Simulation summary

compound & case & theory & remark & core-level C 1s binding energy (from the vacuum level of the adsorbate-free surface, calibrated to one measured line) [eV] \\
\hline
amorphous SiO$_{2}$ surface with OSiMe3 and OH densities of 2.1 and 2.1 nm⁻², respectively & surface C atom (bonded to 3 H, and to O of the adsorbate; level with the adsorbate-free surface's top heavy atom) beside reacted O3 (turned into CH3O3 (with CH3 from the slab, on Si)), at a coverage of 0.69/nm² & r2SCAN ΔSCF on r2SCAN+rVV10 geometries & its lab check passed, but had no case like this; one small patch, and a learned potential made the glass; the surface is metastable, as it has a lower form; other products may be lower & 291.15 \\
aminated m-HfO$_{2}$(001) (3.8 μ-NH$_{2}$ nm⁻², 3.8 μ-OH nm⁻²) & C atom (in C7H5CoO2; bonded to O and Co) of reacted CoCp(CO)2 (turned into C7H7CoNO2 (with NH2 from the slab, on Hf)), at a coverage of 0.95/nm² & PBEsol ΔSCF on r2SCAN+rVV10 geometries & its lab check passed, but had no case like this; the surface is metastable, as it has a lower form; other products may be lower; less sure, as electrons probably drifted into a level that the hole pulls down & 290.61 \\
hydroxyl-covered monoclinic ZrO$_{2}$($\bar{1}$11) with a bridging OH density of 4.5 × 10¹⁴ cm⁻² & C atom (bonded to H and 3 F) of intact adsorbed CHF3, at a coverage of 0.75/nm² & HSE06 ΔSCF on r2SCAN+rVV10 geometries & its lab check passed, but had no case like this; less sure, as electrons probably drifted into a level that the hole pulls down & 297.82 \\
hydroxylated α-Al$_{2}$O$_{3}$(0001) termination with 15.3 μ-OH/nm² & C atom (in a molecule with no bond to the surface; bonded to 3 C) of intact adsorbed benzaldehyde, at a coverage of 0.73/nm² & r2SCAN ΔSCF on r2SCAN+rVV10 geometries & its lab check passed, but had no case like this; less sure, as electrons probably drifted into a level that the hole pulls down & 289.74 \\